Simulation summary

According to a model fitted to full electron-phonon transport (PBEsol, on bands fitted to HSE06's), WSeS (P-6m2, #187) (carriers: holes) has an optimised power factor S²σ for hole doping (directional mean, model calibrated on full matrix elements) of 29 μW/(cm K²).